DFT results

When Mg4PtSi2 (R-3m, no. 166) is calculated with r2SCAN, the total DOS at the Fermi energy calculated with SOC is 0.38 per eV per atom and the binding energy per atom relative to free atoms (SOC included) is 3.39 eV per atom.
When Sn3As4 (P-43m) is calculated with r2SCAN+rVV10 shifted to the HSE06 gap, the long-wavelength refractive index is 3.85, the high-frequency relative permittivity is 14.8, the real refractive index (589 nm) is 5.08, the direct optical absorption onset E_onset at 1 μm⁻¹ is 1.20 eV, the computed onset–gap separation (E_onset − E_gap) is 0.11 eV and the direct optical absorption onset E_onset at 10 μm⁻¹ is 1.80 eV.
We ran r2SCAN on Cs2Pd3(P2O7)2 (Cmc2_1, no. 36) and found that its conduction-band effective mass is 11.00 m₀.
We ran r2SCAN on PtZn2In (P6_3/mmc, no. 194) and found that its unscreened Drude plasma frequency ħω_p is 6.37 eV, its lowest principal unscreened plasma frequency is 5.05 eV, its first (lowest) plasmon energy is 12.82 eV, its solar absorptance at zero transmittance is 37 %, its visible transmittance T_vis at a film thickness of 10 nm is 20 % and its width of the hyperbolic frequency range is 0.00 eV.
When HfMnAs (Pnma, no. 62) is calculated with r2SCAN, the average Bader volume of Hf is 14.4 Å^3, the average Bader volume of Mn is 13.0 Å^3 and the average Bader volume of As is 20.4 Å^3.
As measured, BaS (Fm-3m) has a band gap of 3.8 eV (rock salt). When B1 barium monosulfide is calculated with HSE06, the computed Eg is 3.12 eV.
When Rb2NaAgSe2 (Ibam, no. 72) is calculated with HSE06, the computed direct gap Eg^dir is 2.18 eV and the computed band-gap energy (incl. SOC) is 2.08 eV.
We ran r2SCAN on Nb2MoB2 (P4/mbm, no. 127) and found that its bare plasma frequency ωpl is 3.44 eV, its vF,rms is 4.60 ×10⁵ m/s, its ρ0 × λ is 20.6 ×10⁻¹⁶ Ω m², its minimum plasma frequency is 3.17 eV, its maximum plasma frequency is 3.92 eV and its ρλ product along the best axis is 15.3 ×10⁻¹⁶ Ω m².